Crystal	Symmetry	System	Theory	Result
LiSbSe2	C2/c	-	hybrid DFT (HSE06)	volume 24.1 Å³/atom
Sn4TeBr6	Cm	-	r2SCAN+rVV10	magnetization M 0.00 μB per atom
BaSrCu4O4 (barium strontium copper oxide)	I-4m2	-	HISS	calculated Eg (HISS) 3.39 eV; calculated excess of the smallest direct bandgap over the fundamental bandgap at the HISS level 0.13 eV
YGeI	P-3m1	-	r2SCAN+rVV10	density ρ 5.43 g/cm³; cohesive energy of the solid 4.41 eV per atom; DOS at the Fermi level 0.328 per eV per atom
CoSeI	Pmmn	-	r2SCAN+rVV10	ΔEf -0.24 eV per atom
NaSbTe2	R-3m	temperature: 300, carriers: holes, doping: 19	DFT (r2SCAN)	deformation potential E_def of the valence band 2.2 eV; ε∞ used in AMSET 14.1
TlAlO2 (thallium aluminum oxide)	R-3c	-	DFT (r2SCAN)	conduction-band effective mass 0.63 m0
Li-In compound Li2In3	I41/amd	-	DFT (r2SCAN)	width of the transparency window above the lowest plasmon 0.00 eV; hyperbolic bandwidth 0.00 eV; CIELAB chroma C*ab 15; L* value 72; colour coordinate a* -3; b* -14
Ca-Ni-Ga compound CaNiGa2	Cmcm	-	DFT (r2SCAN)	line resistivity at 8 nm linewidth and 300 K (square cross-section, r2SCAN) 22.8 uOhm cm
CaP (calcium monophosphide)	Fm-3m	wavelength: 800, thickness: 10	DFT (PBEsol)	smallest principal plasma frequency ħω_p 4.39 eV; width of the transparency window above the lowest plasmon 0.00 eV; reflectivity at 800 nm 67 %; Q_LSP (−ε′/ε″) at 800 nm 0.93; L* value 76; colour coordinate a* 23
K2SnI4	C2/m	-	DFT (r2SCAN)	ΔEf -1.19 eV per atom
CsNaTe	P4/nmm	-	rev-vdW-DF2	magnetization M 0.00 μB per atom